C40 niobium disilicide (P6_222, hexagonal) | PBEsol | density of states within about 0.4 eV of the Fermi level 0.332 states/eV per atom